{"formula": "Rb2CaMgBi2", "sg": "P-4m2", "xc": "optB88-vdW", "elastic tensor component C13 [GPa]": 12.41, "elastic tensor component C33 [GPa]": 31.89, "elastic tensor component C44 [GPa]": 8.13, "Poisson's ratio (Voigt–Reuss–Hill average)": 0.264, "longitudinal acoustic velocity (polycrystalline average) [km s⁻¹]": 2.738, "polycrystalline transverse sound velocity [km s⁻¹]": 1.552}